Within r2SCAN on r2SCAN+rVV10 geometries, a Cl atom (bonded to Hf of the surface; accepting an H bond from O) of reacted GeCl4 (split into Cl3Ge (on Hf and O) and Cl (on Hf)) on hydroxylated monoclinic HfO2(-111), with 2.3 terminal OH and 2.3 bridging OH per nm² (coverage 0.76 per nm²) (remark: other products may be lower) is found to have a Bader charge of Cl (ground state) of -0.70 e, a Bader charge of Cl (with the core hole, counting its charge) of 0.05 e and an adsorbate's gain of Bader electrons with the core hole (which overstates the charge transfer) of 0.22.

Within r2SCAN on r2SCAN+rVV10 geometries, a Cl atom (in Cl4W; bonded to W; one of 4 alike) of the adsorbed product of the step O-H* + O-WCl5* → (O)2WCl4* + HCl (earlier: WCl6 binds at O-H and loses Cl as HCl) on amorphous SiO2 with a surface OH density of 4.1 nm⁻² (coverage 0.69 × 10¹⁴ cm⁻²) (remark: one small patch, and a learned potential made the glass; the surface is metastable, as it has a lower form; the product may have lower forms) is found to have a Bader charge of Cl (ground state) of -0.45 e and a range of the initial-state Cl 2p3/2 shifts over the like atoms (highest less lowest) of 0.37 eV.